Calculated properties

a free-standing (001) film of 6 cation layers cut from tetragonal (P42/nmc) HfO2 (indexed on a 3.6 × 3.6 × 5.2 Å cell, with 1 × (O added as a peroxide) on each face per 25 Å² cell) was studied in r2SCAN+rVV10 (remark: the same calculation in HSE06 missed its lab check; it may have no barrier to the lower form; only metastable; the k-mesh can miss a band edge), where its ionisation energy (from the bulk band edge, face with the higher vacuum level) equals 8.30 eV and its ionisation energy (from the bulk band edge, face with the lower vacuum level) equals 8.19 eV.
a freestanding ZrO2 membrane with (101) faces and 8 cation layers, derived from the polar oIII polymorph (Pca2_1) (polar axis: c, biaxial strain: +3%, adsorbates: none) was studied in one-shot HSE06 on r2SCAN+rVV10 orbitals and geometries (remark: this method missed its lab check; it may have no barrier to the lower form; only metastable; the k-mesh can miss a band edge), where its ionisation energy (from the bulk band edge, polarization's positive face) equals 6.60 eV and its ionisation energy (from the bulk band edge, polarization's negative face) equals 7.48 eV.